* Y3In3WO12 (R-3), random alloy: r²SCAN V/N 13.0 A^3/atom
* Cu3Sb0.5Fe0.5S4 (No. 121), substitutionally disordered alloy: r²SCAN V/N 18.5 A^3/atom
* Zr5Ge2.25Ir0.75 (No. 193), substitutionally disordered alloy: r²SCAN V/N 19.9 A^3/atom
* Sc2S0.75Se2.25 (No. 70), substitutionally disordered alloy: r²SCAN V/N 23.5 A^3/atom